{"formula": "AuAg5Sn6", "sg": "P-3m1, No. 164", "xc": "DFT-LDA", "cell volume per atom [Å³/atom]": 21.8}
{"formula": "Ti2Nb4Mo8AlAg", "sg": "C2/m, No. 12", "case": "uniaxial strain ε = -1.6% along [100]", "xc": "GGA-PBEsol", "average DOS within approximately ±0.4 eV of the Fermi level [states/eV per atom]": 0.969, "energy difference ΔE with respect to the unstrained lattice [meV/atom]": 3.077, "uniaxial normal stress (compression negative) [GPa]": -3.736}